DFT results

When cubic tungsten trioxide (biaxially strained by -1% in the (001) plane) is calculated with PBEsol, the energy relative to the unstrained structure is 6.314 meV atom⁻¹ and the mean in-plane stress σ_∥ (positive = tensile) is -7.251 GPa.
When Ta₂As₃P [Cm, #8] (-1% [001] uniaxial strain) is calculated with r²SCAN, the theoretical band gap E_g is 0.0 eV.
We ran PBE on Ti₂PtPdSi₄ [Pm, #6] and found that its ΔE_f is -0.5 eV atom⁻¹.
We ran GFN1-xTB (tight binding) on Sn3Ge3Si2 [P3m1] (+1% biaxial strain in the (11-20) plane) and found that its energy relative to the unstrained structure is 1.799 meV atom⁻¹ and its mean in-plane stress σ_∥ (positive = tensile) is 1.063 GPa.